Simulation summary

PBEsol gives ordered Ga0.25Al0.75As0.5Sb0.5 (space group P3m1, trigonal) (remark: without LO-TO splitting) a highest Γ-point phonon frequency of 353 cm^-1. HSE06 gives the (110) AuGa surface (space group Pnma, orthorhombic) (4.7 Å film) (remark: doubtful: it includes the strain energy of another functional's geometry) a surface energy σ of 0.82 J m-2. PBEsol predicts that Be6NiZn (space group R-3m, rhombohedral) has a cell volume per atom of 8.8 Å^3/atom. HSE06 predicts that a neutral germanium antisite on the titanium site (Ge_Ti) (14-fold site) in Ti5GeSi2 (space group Fmmm, orthorhombic) (32-atom cell, from the pure elements) (remark: doubtful: it includes the strain energy of another functional's geometry) has an energy of formation of 1.73 eV. r2SCAN+SOC gives the (110) surface of Ca2LaCu (space group P4mm) (10.2 Å film) an electron work function of 2.85 eV. r2SCAN+D3(BJ) predicts that a two-dimensional (2D) nanosheet of ordered In0.5Ga0.5Se (space group C2/m, monoclinic) (2 layers) has a cleavage energy of 0.25 J m-2. PBEsol gives the (100) KMnCl3 surface (space group P4/mbm, tetragonal) (6.9 Å film) (remark: not the ground state) an ionization potential (IP) of 4.76 eV. r2SCAN+D3(BJ)-ATM gives a neutral N vacancy (next to 2 Al, 2 In and 2 Sc) in Sc4In2AlN7 (space group C2/m) (42-atom cell, from the pure elements) an energy of formation of 2.98 eV. Experimentally, bulk Sn (α, Fd-3m) has a band gap of 0.0 eV (0 K). HSE06 gives the (11-20) hexagonal close-packed Sn surface (10.1 Å film) a theoretical band gap of 0.00 eV. r2SCAN predicts that Pb4ZnSnHg2Te8 (space group C2/m, monoclinic) has an electronic DOS in a window of about ±0.4 eV centered on the Fermi energy of 0.257 states/eV per atom. LDA gives the (110) MnPdGa2 surface (space group P4/mmm, tetragonal) (7.9 Å film) an electron work function of 4.79 eV. HISS predicts that the (110) surface of Ba4Mg3Ag (space group P4/mmm) (5.9 Å film) has a theoretical band gap of 0.00 eV. r2SCAN+D3(BJ) gives a neutral Se vacancy (site 5 of 7) in Hf3ZrSe7Te (space group P3m1) (36-atom cell, from the pure elements) an energy of formation of 4.19 eV. r2SCAN gives a manganese-on-aluminum substitution (Mn_Al) (site 1 of 2) in D022 VAl3 (space group I4/mmm, tetragonal) (16.7% Mn) a lattice parameter a of 3.817 angstrom, a c of 8.060 angstrom, an average bond length at the dopant site (12 nearest neighbors) of 2.744 angstrom and a relative variation of the volume per atom of 1.646 %. SG4 gives Ti2TaCu6 (space group P6/mmm, hexagonal) a theoretical band gap of 0.00 eV. LDA predicts that a neutral vanadium vacancy defect (Va_V) (next to 1 Cr, 4 Mn and 9 V) in V4CrMn (space group P4/mmm, tetragonal) (24-atom cell) has an electronic DOS in a window of about ±0.4 eV centered on the Fermi energy of 1.112 states/eV per atom. HSE06 gives Nb4AlGeC2 (space group P-6m2, hexagonal) (remark: doubtful: it includes the strain energy of another functional's geometry) an E_form of -0.66 eV/atom. LDA+U gives a sulfur-on-oxygen substitution (S_O) (site 1 of 5) in monoclinic InVO4 (space group C2/m, monoclinic) (1 in 32) a theoretical largest E_g near the Fermi energy of 2.900 eV and a theoretical E_LUMO − E_HOMO of 2.900 eV. LDA gives VCo2Ga3 (space group P4/mmm, tetragonal) (remark: doubtful: it includes the strain energy of another functional's geometry) an E_form of -0.30 eV/atom. LDA gives a film, in (010) orientation, of CaAgGe2 (about 8 Å thick (on the ordered crystal's own axes), with Au for the outermost Ag) an electron work function of 4.26 eV. HSE06+SOC predicts that a bismuth-on-tellurium substitution (Bi_Te) in Ba6S5Te (space group C2/m, monoclinic) (1 in 4) has a theoretical E_LUMO − E_HOMO of 0.977 eV. PBEsol predicts that Pd8Si2S (space group C2/m, monoclinic) has an electronic DOS in a window of about ±0.4 eV centered on the Fermi energy of 0.399 states/eV per atom, an isotropic shear modulus μ (Hill approximation) of 37.34 GPa, a Hill-averaged Young's modulus of 104.8 GPa, a ν_H of 0.403, a longitudinal sound velocity v_l (polycrystalline) of 4.793 km/s and a polycrystalline shear wave velocity of 1.934 km/s. WC gives InAl5N6 (space group P3m1, trigonal) a theoretical largest E_g near the Fermi energy of 1.416 eV and a theoretical E_LUMO − E_HOMO of 1.416 eV. r2SCAN+rVV10 gives the (110) PbPo surface (space group Fm-3m, cubic) (9.3 Å film) a surface energy σ of 0.37 J m-2. HSE06 predicts that RbHg2F5 (space group Immm, orthorhombic) has a theoretical largest E_g near the Fermi energy of 3.235 eV and a theoretical E_LUMO − E_HOMO of 3.235 eV. PBEsol predicts that RhAl3 (space group Cmcm) has an electronic DOS in a window of about ±0.4 eV centered on the Fermi energy of 0.219 states/eV per atom. PET-OMat-S (machine-learned potential) gives a germanium-on-gallium substitution (Ge_Ga) (site 3 of 3) in Ba2MgGa4Al3 (space group C222, orthorhombic) (1 in 12) an energy of substitution of -0.19 eV. PBEsol gives VCr2Co3Rh2 (space group C2/m, monoclinic) an E_form of -0.05 eV/atom. BLYP predicts that the (11-20) GaPbIO6 surface (space group P312, trigonal) (5.2 Å film) has a conduction band minimum below the vacuum level of 3.68 eV. vdW-DF-cx predicts that ordered Cu2Si0.5Ge0.5Se3 (space group Cm, monoclinic) (remark: doubtful: the gap is so narrow that the bands may be inverted) has a hole effective mass m_h* harmonically averaged over directions of 0.720 mₑ. sX-LDA predicts that the (010) surface of YbBr2 (space group Pnnm) (10.1 Å film) (remark: 4f levels left out) has an ionization potential (IP) of 8.25 eV. PET-OMat-S (machine-learned potential) predicts that Cd substituting for Zn in Ba4AgZn (space group P4/mmm) (1 in 4) has an energy of substitution of -0.25 eV.